Computed values

hexagonal TaSi (P6<sub>3</sub>/mmc) by DFT (PBE) → density of states within about 0.2 eV of the Fermi energy 0.797 states/eV per atom
monoclinic MnFeB<sub>8</sub> (P2/m), (1 1 0) slab, film 5.0 angstroms in thickness by r2SCAN meta-GGA → density of states within about 0.2 eV of the Fermi energy 0.142 states/eV per atom, spin polarisation in the vicinity of the Fermi level 3.41 %, maximum local spin moment 0.880 μB
monoclinic VSnSe<sub>4</sub> (C2/m), sheet, 2L by r2SCAN meta-GGA → density of states within about 0.2 eV of the Fermi energy 0.462 states/eV per atom, maximum local spin moment 1.374 μB
HfTaSe4 (C2/m), sheet, 2 layers by DFT (PBE) (remark: doubtful) → density of states within about 0.2 eV of the Fermi energy 0.388 states/eV per atom
orthorhombic TaWO<sub>4</sub> (Cmmm), (0 1 0) slab, film 3.6 angstroms in thickness by DFT (PBEsol) (remark: doubtful) → density of states within about 0.2 eV of the Fermi energy 0.451 states/eV per atom
tetragonal NiCuAl<sub>2</sub> (P4/mmm) by DFT (PBE) → density of states within about 0.2 eV of the Fermi energy 0.224 states/eV per atom, average band velocity magnitude at E<sub>F</sub> 8.809 10⁵ m/s
hexagonal TaSiC<sub>2</sub> (P6<sub>3</sub>mc), (11-20) slab, film 8.0 angstroms in thickness by DFT (PBEsol) → density of states within about 0.2 eV of the Fermi energy 0.324 states/eV per atom
CV<sub>2</sub>, (10-10) film, thickness ≈ 10 Å, W substituted for the outermost V by SCAN → density of states within about 0.2 eV of the Fermi energy 0.534 states/eV per atom
B2 ScAl (Pm-3m), (1 1 0) slab, film 21.3 angstroms in thickness by DFT (PBEsol) → density of states within about 0.2 eV of the Fermi energy 0.514 states/eV per atom
trigonal FePtNi (P3m1), (11-20) slab, film 6.6 angstroms in thickness by r2SCAN meta-GGA → density of states within about 0.2 eV of the Fermi energy 0.743 states/eV per atom, spin polarisation in the vicinity of the Fermi level -51.31 %, maximum local spin moment 3.247 μB
δ-titanium(II) hydride, (1 1 1) slab, film 7.7 angstroms in thickness by r2SCAN meta-GGA → density of states within about 0.2 eV of the Fermi energy 0.647 states/eV per atom
trigonal HfSTe (P3m1) by DFT (PBE) → density of states within about 0.2 eV of the Fermi energy 0.215 states/eV per atom, average band velocity magnitude at E<sub>F</sub> 3.769 10⁵ m/s
orthorhombic TaWS<sub>4</sub> (Pmma), sheet, 1L by PBE+rVV10L → density of states within about 0.2 eV of the Fermi energy 0.430 states/eV per atom
rhombohedral Ti<sub>2</sub>CoCuSb<sub>2</sub> (R3m), (11-20) slab, film 8.4 angstroms in thickness by r2SCAN meta-GGA → density of states within about 0.2 eV of the Fermi energy 0.570 states/eV per atom
monoclinic Nb<sub>5</sub>Se<sub>2</sub>S<sub>2</sub> (C2/m), (0 0 1) slab, film 6.9 angstroms in thickness by DFT (PBEsol) → density of states within about 0.2 eV of the Fermi energy 0.689 states/eV per atom
monoclinic TiTa<sub>2</sub>Nb<sub>2</sub>N<sub>5</sub> (C2/m), (1 0 0) slab, film 13.9 angstroms in thickness by DFT (PBE) → density of states within about 0.2 eV of the Fermi energy 0.390 states/eV per atom